Computed values

[r2SCAN] sapphire (Al2O3), interstitial Co (Co_i) diffusion, path: the lowest for long-range travel within one plane, charge +1 (remark: the supercell may bias an open shell's anisotropy; not checked against measurements): strain derivative of the migration barrier for biaxial strain in the (001) plane (tensile positive) = -74 meV/%, lowest (signed) strain coefficient of the migration energy among orientations, under uniaxial tension along [100] = -83 meV/%, upper limit over orientations of the slope of hopping barrier versus tensile strain, uniaxial loading along [100] = 11 meV/%
[PBEsol] alpha-quartz SiO2 (P3_221, trigonal), interstitial Fe (Fe_i) diffusion, path: the lowest for long-range travel along one line, charge +1 (remark: the supercell may bias an open shell's anisotropy; not checked against measurements): strain derivative of the migration barrier for biaxial strain in the (001) plane (tensile positive) = 16 meV/%, lowest (signed) strain coefficient of the migration energy among orientations, under uniaxial tension along [100] = -5 meV/%, upper limit over orientations of the slope of hopping barrier versus tensile strain, uniaxial loading along [100] = 29 meV/%
[HSE06] 4H-SiC, vacancy-assisted diffusion of substitutional Bi on Si sites, path: the lowest for long-range travel within one plane, charge +1 (remark: a rival form or path lies close; the supercell may bias an open shell's anisotropy; not checked against measurements): strain derivative of the migration barrier for biaxial strain in the (001) plane (tensile positive) = -336 meV/%, lowest (signed) strain coefficient of the migration energy among orientations, under uniaxial tension along [100] = -204 meV/%, upper limit over orientations of the slope of hopping barrier versus tensile strain, uniaxial loading along [100] = -23 meV/%
[PBEsol] anatase (TiO2), interstitial Mn (Mn_i) diffusion, path: the lowest for long-range travel, charge +3 (remark: the supercell may bias an open shell's anisotropy; not checked against measurements): strain derivative of the migration barrier for biaxial strain in the (001) plane (tensile positive) = 49 meV/%, lowest (signed) strain coefficient of the migration energy among orientations, under uniaxial tension along [100] = -40 meV/%, upper limit over orientations of the slope of hopping barrier versus tensile strain, uniaxial loading along [100] = 80 meV/%